r2SCAN+rVV10 gives the band of the C-H stretch of CH3 bonded to N (the highest in wavenumber of 4 such; 2 modes per cell) at the reacting site after the step Ti(NMe2)4 → Ti(NMe2)3* + NMe2* on Ru(0001) with no preadsorbed species (cell covering 1.0 square nanometres) (remark: not checked against measurements; the product may have lower forms) an infrared intensity (per cell, field normal to the surface) of 1.1 km/mol. rev-vdW-DF2 predicts that the band of the O-H stretch of OH bonded to Mo (one mode per cell) at the reacting site after the step O-MoO2Cl* + H2O → O-MoO2(OH)* + HCl (earlier: MoO2Cl2 binds at O-H and loses Cl as HCl) on hydroxylated monoclinic HfO2(-111), with 2.3 terminal OH and 2.3 bridging OH per nm² (1.3 nm² cell) (remark: not checked against measurements; the product may have lower forms) has an infrared intensity (per cell, field normal to the surface) of 120 km/mol. GGA-PBEsol gives the band of the Si-O stretch of OH bonded to Si (mixed with the bend of OH bonded to Si; motion of the slab's own bonds; 6 modes per cell) at the reacting site before the step O-H* + SiMe2(NMe2)2 → O-SiMe2(NMe2)* + HNMe2 on hydroxylated α-cristobalite SiO2(101) (single silanols, 4.9 OH/nm²) (cell covering 1.6 square nanometres) (remark: not checked against measurements) an infrared intensity (per cell, field normal to the surface) of 380 km/mol. GGA-PBEsol gives the band of the bend of CH bonded to two C and Ru (mixed with the C-C stretch of CH bonded to two C and Ru; the 3rd highest in wavenumber of 4 such; 3 modes per cell) at the reacting site after the step N-H* + Ru(EtCp)(dmpd) → N-Ru(EtCp)* + Hdmpd (dmpd = 2,4-dimethylpentadienyl) on β-Si3N4(0001) functionalized with NH2 at 6.0/nm² and NH at 6.0/nm² (cell covering 1.5 square nanometres) (remark: not checked against measurements; the product may have lower forms; rough, from few k-points) an infrared intensity (per cell, summed over both in-plane directions) of 140 km/mol.